Calculations on the reaction Ni* + F* + CH4(g) → Ni(CH3)* + HF(g) at a top Ni atom (originally bonded to 5 F) on NiF2 (110) (1.20 nm² supercell) with HSE06-D3(BJ)//r2SCAN+rVV10 (remark: not checked against measurements) yield a reaction energy of the ligand's uptake of 2.31 eV.
Calculations on the NH3 + O → NH2 + OH reaction with all species adsorbed on Mo(110) with rev-vdW-DF2 (remark: the barrier may be too low, as DFT didn't follow the whole path) yield a breaking N-H bond distance at the TS of 1.87 Å, a H···O distance in the TS geometry (bond making) of 1.01 Å, a TS imaginary mode frequency with a frozen slab (absolute value) of 179 cm⁻¹, a total net Bader charge of the adsorbed species in the TS geometry of -1.10 e and a ΔZPE‡ (forward) of -0.10 eV.
Calculations on a Zr atom (bonded to 1 H at 1.97 Å and 7 O at 2.03 to 2.38 Å; bonded to the added H; 1.0 Å into the orthorhombic Hf0.5Zr0.5O2 from the interface) at interstitial H (charge -1; 1.1 Å into the orthorhombic Hf0.5Zr0.5O2 from the interface) in a stack of o-Hf0.5Zr0.5O2(100) on a-SiO2 with PBEsol ΔSCF on HSE06 geometries (remark: atoms' shifts narrowly missed their lab check; one small model of the interface; the alloy is an ordered stand-in) yield a core-level Zr 3d binding-energy shift (relative to the mean line inside the orthorhombic Hf0.5Zr0.5O2 without the defect) of -0.61 eV, an initial-state part of the Zr 3d shift (relative to the mean line inside the orthorhombic Hf0.5Zr0.5O2 without the defect) of -0.61 eV and a core-hole screening contribution to the Zr 3d BE shift, referenced to the average over interior sites of defect-free o-Hf0.5Zr0.5O2 of 0.00 eV.
With LDA, we obtain for polar orthorhombic (Pca21) ZrO2 with Y on 6.25% of the cation sites and compensating vacancies on 1.56% of the O sites (Zr30Y2O63 SQS (one configuration), (001) film, in-plane strain +2% biaxial, single domain, long axis labelled 1, polarization axis labelled 3 with its sense taken from the fluorite parent) (remark: not checked against measurements) an elastic stiffness C11 of 301 GPa, an elastic stiffness C22 of 358 GPa, an elastic stiffness C33 of 334 GPa, an elastic stiffness C23 of 114 GPa, an elastic stiffness C13 of 99 GPa and an elastic stiffness C12 of 106 GPa.